Calculated properties

| compound | symmetry | system | functional | remark | result |
|---|---|---|---|---|---|
| F⁻ formation by electron impact on gas-phase SF4Cl (ion-pair channel, with SF3Cl⁺ left as a weakly bound complex) | - | - | ωB97M-V//ωB97X-D3(BJ) | not checked against measurements | thermodynamic threshold (T = 0 K) 8.86 eV |
| InGaZnO4 | P2/m | Zn-vacancy pair (Zn_Ga–V_O), Ga/Zn row ordering, q = -1, O site with 2 × Ga at 1.88–2.15 Å and 2 × Zn at 1.97 Å | DFT-r2SCAN | - | avg. Bader charge (2 O sites, 3.2 Å from defect center) -1.30 e; avg. Bader charge (4 O sites, 3.3 Å from defect center) -1.29 e; avg. Bader charge (2 Ga sites, 3.4 Å from defect center) 1.91 e; avg. Bader charge (2 Zn sites, 3.5 Å from defect center) 1.34 e; avg. Bader charge (2 O sites, 4.0 Å from defect center) -1.31 e; atoms-in-molecules (AIM) charge of one oxygen atom 4.1 Å from the defect's center -1.30 e |
| the reaction SiCl2OC(CH3)(CHC(CH3)(O))* → SiClOC(CH3)(CHC(CH3)(O))* + Cl* on Ni/Si-terminated NiSi(111) | - | - | r2SCAN+rVV10//rev-vdW-DF2 | the same calculation in rev-vdW-DF2 missed its lab check; the surface itself rearranges | activation energy (E_a) relative to the adsorbed reactant state 0.77 eV |
| Si-O bond breaking by F⁻ in the water-solvated Si(CH3)3-OH cluster model of a low-dielectric-constant organosilicate | - | microsolvated by 3 extra waters, 1 mol/L etchant, associative route | ωB97M-V/C-PCM//B3LYP-D4 | this method missed its lab check; the change with temperature is unreliable | log₁₀(k_TST/s⁻¹) per bond (80 °C, [etchant] = 1 M) -2.8 |
| TiN(001)–amorphous ZrO2–TiN(001) junction | - | Ti atom (bonded to 5 N at 2.08 to 2.13 Å and 1 O at 2.13 Å; in the electrode's outer plane) in a stack | PBEsol ΔSCF on r2SCAN geometries | atoms' shifts narrowly missed their lab check; one small model of the interface; the stack has a lower, rebuilt form | E_B(Ti 2p3/2) relative to E_F, calibrated to one measured peak 455.77 eV; Ti 2p core-level shift (CLS) with respect to the mean line inside the electrode 0.20 eV; initial-state Ti 2p CLS (vs. electrode interior average) 0.25 eV; core-hole screening contribution to the Ti 2p binding energy shift from the average line position inside the electrode -0.05 eV |
| ε-Au3In | - | a < b setting | DFT-HSE06 | not checked against measurements | A_FS (sum of spin-up and spin-down) 32.5 Å⁻²; v_F (Fermi-surface average) 14.9 ×10⁵ m/s; Fermi-level DOS per atom 0.259 states/(eV atom) |
| SbFCl⁻ formation by electron attachment to gas-phase SbFCl2 with loss of a neutral chlorine atom | - | - | B2GP-PLYP-D3(BJ)//ωB97X-D3(BJ) | not checked against measurements; a ground state's spin is unsure | thermodynamic threshold (T = 0 K) 1.85 eV |
| the reactant complex of the gas-phase addition Mo((CH3)3CN)2(N(CH3)2)2 + H2O → Mo((CH3)3CNH)((CH3)3CN)(N(CH3)2)2(OH) | - | singlet | r2SCAN-D4//ωB97X-D3(BJ) | not checked against measurements | enthalpy relative to the separated reactants at 298 K -24.9 kJ mol⁻¹ |
| fivefold-coordinated site on the α-AlF3 (01-12) surface | - | reaction Al(NMe2)* + F* + HNMe2(g) → Al(NMe2)2* + HF(g) at a top Al atom (originally bonded to 5 F), surface unit cell of 1.92 nm² | r2SCAN+rVV10 | not checked against measurements; a state may be metastable | reaction energy of ligand uptake 1.79 eV |
| polar orthorhombic (Pca21) HfO2 with Al on 3.12% of the cation sites and Nb on 3.12% of the cation sites | - | stress-free, one quasi-random Hf30AlNbO64 cell, lowest unconstrained path found for polarization reversal in 32 formula units | r2SCAN+rVV10 | not checked against measurements | ferroelectric switching energy barrier 59.0 meV per formula unit |
| bare monoclinic HfO2(-111) | - | one impact of a neutral 50 eV Ne atom, incident along the normal, aimed at a point 0.1 Å from the highest Hf atom, on a line that passes 1.69 Å from O at the top and 0.10 Å from Hf 0.9 Å below the top, slab at 0 K, depths below the host's highest atom, negative above it | r2SCAN molecular dynamics | the pseudopotentials make the closest collision's repulsion too high; one trajectory, not a mean | projectile d_NN (t = 19 fs) 1.80 Å; projectile d_NN (t = 22.8 fs) 2.48 Å; projectile d_NN (t = 26.5 fs) 2.97 Å; projectile d_NN (t = 30.2 fs) 3.47 Å |
| SiOCH, modeled as methylated amorphous SiO2 with 2.8 Si-CH3 and 1.4 OH per nm² | - | reaction Ru(chd)(CO)3 → Ru(chd)(CO)2* + CO (Ru(chd)(CO)3 = tricarbonyl(1,3-cyclohexadiene)ruthenium), 1.45 nm² periodic slab, gas held at 10 Pa | transition-state theory on optB88-vdW//r2SCAN+rVV10 | not checked against measurements; one patch of a glass that a learned potential made; the slab may have a lower form; with estimated vibrations | −k_B d ln k_des/d(1/T) of the gaseous product at 250 °C 0.37 eV; 250 °C desorption rate constant of the gaseous product, as log10(k/s⁻¹) 11.1 |
| wurtzite AlN with Gd on 8.33% of the cation sites | - | (0001) film at -2% biaxial strain, one quasi-random Al44Gd4N48 cell, uniform polarization reversal through the layered hexagonal structure | r2SCAN+rVV10 | this method missed its lab check; real films switch at far lower fields | intrinsic coercive field from the maximum slope of the switching path, forward 46.3 MV/cm; intrinsic coercive field from the maximum slope of the switching path, backward 46.2 MV/cm |
| the gas-phase dissociative electron attachment e⁻ + Sn(OH)(dmap) → Sn(OH)⁻ + dmap | - | dmap: 1-dimethylamino-2-propoxo | PBE0-D3(BJ)//ωB97X-D3(BJ) | not checked against measurements | thermodynamic threshold (T = 0 K) 3.04 eV |
| Al segregated at the Σ3 (112)[1-10] symmetric tilt grain boundary in fcc Rh | - | solute coverage of one atom per 0.71 nm² | DFT-r2SCAN | not checked against measurements | ΔE_seg,FS from substitutional bulk Rh, minimum-energy site on either fracture surface, negative if bound -0.37 eV |
| an adatom of Sb on free-standing monolayer 1T-HfSe2 | - | - | rev-vdW-DF2 | depends on the cell's size; its spin or shape changed in this method; such values missed their lab check | (0/−1) charge transition level above the VBM 0.67 eV; (0/−1) charge transition level below the CBM -0.11 eV; charge-state transition energy E(0/-1) on the absolute vacuum scale -5.02 eV |
| anti-aligned PtS2 bilayer in the AbC AcB registry | - | at 4 GPa vertical pressure, sites listed from the bottom up, capitals for anions | optB86b-vdW | not checked against measurements | electrostatic potential step Δφ across the slab (vacuum above minus below) 155.9 mV; interlayer shear phonon frequency with the layers treated as rigid 29.5 cm^-1; rigid-layer compressional mode frequency 49.9 cm^-1; interlayer electrostatic potential difference (top minus bottom, averaged over each layer's atoms) 142.6 mV |
| isolated system of one neutral calcium atom and one neutral chromium atom | - | lowest-energy spin-unrestricted solution found | scalar-relativistic MP2 | unlike r2SCAN's | N↑ − N↓ at 2 Å separation 6 |
| initially bare monoclinic ZrO2(-111), after adsorbing 5.3 HCl per nm² | - | 1.33 nm² cell | r2SCAN+rVV10 | a rebuilt layer, which a real surface needn't reach; from a provisional projection | ⟨ICOHP⟩ of Cl–Zr bonds, added Cl bound to 1 Zr -3.56 eV; ICOBI bond index of the Cl–Zr bonds, averaged over added Cl with Zr coordination number 1 0.59 |
| gas-phase reaction TiCpF3 → TiCpF2 + F | - | - | PBE0-D3(BJ) | - | interatomic distance from titanium to the fluorine atom of the leaving ligand in the reactant 1.769 Å; total Wiberg-Mayer bond order to the leaving ligand 0.85; compliance-based force constant of the bond that breaks 404 N/m; net charge on the dissociating ligand in the undissociated reactant from Bader analysis -0.65 e; electronic dissociation energy to unrelaxed fragments 557 kJ mol⁻¹ |
| formation of ring-opened CH2CHCHCHCHCH* from cyclo[CH2CHCHCHCHCH]* on copper (111) | - | - | optB88-vdW//rev-vdW-DF2 | not checked against measurements | ΔE_r (each adsorbed species calculated separately) 0.82 eV |
| two H trapped at one O vacancy in amorphous Ga–Zn–O with an Ga:Zn cation ratio of 2:1 | - | averaged over sites | HSE06 + transition-state theory with r2SCAN prefactors | a learned potential made the glass; not checked against measurements | log10 k_hop(100 °C) in s⁻¹, minimum-E_a H migration between metal cations, defect charge 0 2.1; log10 k_hop(250 °C) in s⁻¹, minimum-E_a H migration between metal cations, defect charge 0 5.3; log10 k_hop(400 °C) in s⁻¹, minimum-E_a H migration between metal cations, defect charge 0 7.0 |
| clean Ru(0001) surface | - | C atom (in C10H9Ru; bonded to H, 2 C and Ru; one of 7 alike) of reacted RuCp2 (split into C10H9Ru (on Ru) and H (on Ru)), surface coverage 0.99 nm⁻² | RPBE ΔSCF on r2SCAN+rVV10 geometries | its lab check passed, but had no case like this; other products may be lower | E_B(C 1s) (E_F = 0, calibrated to one experimental line) 284.31 eV |
| EtSH adsorbed on fluorinated α-Al2O3(0001), with 15.3 bridging F per nm² | - | molecular adsorption, coverage 0.73 nm⁻² | RPA@PBEsol//r2SCAN+rVV10 | not checked against measurements | ΔE_ads (negative means binding) -0.18 eV |
| a-Si3N4 surface bearing 4.3 NH2 groups and 4.3 NH groups per nm² | - | reaction N-H* + Ru(C6H6)(chd) → N-Ru(chd)(C6H6·H)* (Ru(C6H6)(chd) = (benzene)(1,3-cyclohexadiene)ruthenium), 1.16 nm² surface unit cell | ωB97M-V//r2SCAN+rVV10 | r2SCAN+rVV10 missed its lab check on barriers; a lower path may exist; its edge-sharing tetrahedra may be unusually reactive; one patch of a glass that a learned potential made; the slab has a lower form | energy barrier with respect to the adsorbed state 2.30 eV; energy of the transition state with respect to the separated reactants 1.25 eV |
| decomposition of surface-bound N2H4 to surface-bound NH2NH and H on Mo(110) with 2.7 coadsorbed CH2CHCH2 per nm² | - | 1.12 nm² surface supercell | optB88-vdW//rev-vdW-DF2 | the same calculation in rev-vdW-DF2 missed its lab check on clean surfaces' barriers | activation energy (E_a) relative to the adsorbed reactant state 0.58 eV; E_a of the reverse step, with the products adsorbed apart as the reference 2.00 eV; transition-state energy relative to that on the clean surface, both referenced to the gas phase 0.53 eV |
| hafnon (HfSiO4) | - | missing O atom (V_O), charge +1, spin 1/2, about Cs symmetry, nucleus: O with 1 Si at 1.61 Å and 2 Hf at 2.22 to 2.23 Å, 1.61 Å from the atom with the most spin | PBEsol on HSE06 geometries | this charge is never the stable one | ¹⁷O isotropic hyperfine coupling constant -47.6 MHz; ¹⁷O dipolar hyperfine coupling T (A∥ = a_iso + 2T) -13.0 MHz; C_Q(¹⁷O) 3.47 MHz; spin density integrated over the atom's Voronoi cell 0.084 electrons |
| a-InGaZnO (In:Ga:Zn = 1:4:1) | - | Ga atom (neighbours O at 1.81, 1.81 and 1.86 Å; nearest metal In at 2.83 Å; 3.08 Å from the defect) at an O vacancy holding one H (charge 0; as H on metal; the missing O was bonded to 3 Ga; nearest metals Ga at 1.8 Å, Ga at 2.0 Å, Ga at 2.3 Å, In at 2.9 Å and Zn at 3.1 Å) | LAK on r2SCAN geometries | not checked against measurements; a learned potential made the glass; the structure isn't a minimum in HSE06; the isotropic part lacks core polarization; this form is never the stable one in HSE06 | Ga-69 isotropic HFCC 233 MHz; smallest-magnitude ⁶⁹Ga A-tensor principal value 195 MHz; intermediate-magnitude ⁶⁹Ga A-tensor principal component 198 MHz; largest-magnitude ⁶⁹Ga A-tensor principal component 305 MHz |
| shorted parallel-plate capacitor made of (0001)-oriented WZ AlN and (111)-oriented, tantalum-terminated TaC electrodes | - | monodomain film of 8 cation layers, rocksalt TaC electrodes strained to the film lattice, sharp interfaces, layer index increasing along P | r2SCAN+rVV10 | not checked against measurements | layer-averaged cation Bader charge (cation layer 1) 2.40 e; layer-averaged cation Bader charge (cation layer 2) 2.40 e; layer-averaged cation Bader charge (cation layer 3) 2.40 e; layer-averaged cation Bader charge (cation layer 4) 2.40 e; layer-averaged cation Bader charge (cation layer 5) 2.40 e; layer-averaged cation Bader charge (cation layer 6) 2.40 e |
| gaseous SiH2F2 | - | name: difluorosilane | CCSD(T)//ωB97X-D3(BJ) | the ion is at best metastable | adiabatic EA -0.94 eV |
| a-InGaZnO (In:Ga:Zn = 5:1:3) | - | metal with a share of the trapped electrons at an O vacancy (charge 0) | LAK on r2SCAN geometries | such values missed their lab check, which had only other elements; a learned potential made the glass; some sites may ionize in a larger cell; some sites aren't minima in HSE06 | mean magnitude of the ¹¹⁵In quadrupolar coupling constant C_Q over the 6 sites coordinated by 5 O 179 MHz |
| amorphous In-Ga-Zn oxide (In:Ga:Zn = 2:3:1) | - | Ga atom (bonded to 4 O; 3.60 Å from the defect) at an O vacancy holding one H (charge +1; as H on metal; the missing O was bonded to 1 In and 2 Ga; nearest metals Ga at 1.7 Å, In at 2.0 Å, Ga at 2.8 Å, Ga at 2.9 Å and Ga at 3.3 Å) | DFT-r2SCAN | not checked against measurements; a learned potential made the glass; without the cell's charged background, about 0.2 eV higher per unit of positive charge; with the core hole its sign may differ | initial-state ΔBE(Ga 1s) vs. the Ga mean in the defect-free film -0.07 eV; defect-induced initial-state shift in the Ga 1s binding energy of the same atom -0.08 eV |